* Hf2MnZn (space group P4/mmm): r2SCAN magnetic moment 0.45 μB per atom